Simulation summary

crystal & case & theory & remark & work function change upon coating [eV] \\
\hline
pristine (111) facet of Cu & ordered monolayer of the thiol C12H10S (R-SH → RS* + ½ H2, R = biphenyl-4-yl), molecular coverage 3.64 nm⁻², 1 per periodic cell & BEEF-vdW on rev-vdW-DF2 geometries & this kind of calculation missed its lab check; without the metal adatoms that real thiolates bind; such changes were mostly too negative & -0.89 \\